DFT results

When a normal Si-N bond in the near-interface region of Si3N4 on the polar faces of Al0.25Ga0.75N (1.1 Å into the amorphous Si3N4 from interface 2, the N face, (000-1), of Al0.25Ga0.75N against Si3N4, total charge 0, reaction: Si-N + HF → Si-F + H-N) is calculated with RPBE (remark: one path at one site in one model; the bonds that change differ from those named; may include a change elsewhere in the stack; not checked against measurements), the energy of the initial state relative to the neutral site alone and HF in the gas is 0.10 eV, the energy of the transition state relative to the neutral site alone and HF in the gas is 3.42 eV and the energy of the final state relative to the neutral site alone and HF in the gas is 0.46 eV.

When a non-defective Al–O bond near the interface of amorphous Al2O3 on the SnO(001) surface (0.4 Å into the amorphous Al2O3 from interface 1, total charge 0, reaction: Al-O + HF → Al-F + H-O) is calculated with RPBE (remark: one path at one site in one model; the bonds that change differ from those named; an end point may not be fully relaxed; may include a change elsewhere in the stack; the path dips below its start; not checked against measurements), the energy of the initial state relative to the neutral site alone and HF in the gas is 1.04 eV.

When an O vacancy near the interface of HfO2/SiO2 on the (110) surface of Si (0.5 Å into the amorphous SiO2 from interface 1, the upper (110) face of Si against SiO2, total charge 0, reaction: Si-Si + HF → Si-F + H-Si) is calculated with RPBE (remark: one path at one site in one model; not checked against measurements), the energy of the initial state relative to the neutral site alone and HF in the gas is 1.69 eV, the energy of the transition state relative to the neutral site alone and HF in the gas is 1.88 eV and the energy of the final state relative to the neutral site alone and HF in the gas is -0.43 eV.

We ran HSE on oxygen vacancy near the a-La2O3/a-SiO2 interface (1.2 Å into the amorphous SiO2 from interface 1, total charge 0, reaction: Si-Si + HF → Si-F + H-Si) (remark: one path at one site in one model; may include a change elsewhere in the stack; not checked against measurements) and found that its energy of the initial state relative to the neutral site alone and HF in the gas is -0.35 eV and its energy of the transition state relative to the neutral site alone and HF in the gas is 1.26 eV.

When an O vacancy near the interface of SiO2 on polar GaN surfaces (3.0 Å into the amorphous SiO2 from interface 1, the Ga face, (0001), of GaN against SiO2, total charge 0, reaction: among the atoms of Si-Si + HF, a step that breaks Ga-F, Si-Si and O-H and forms Ga-H, Si-F and Si-F) is calculated with RPBE (remark: one path at one site in one model; not checked against measurements), the energy of the initial state relative to the neutral site alone and HF in the gas is -0.22 eV and the energy of the final state relative to the neutral site alone and HF in the gas is -1.18 eV.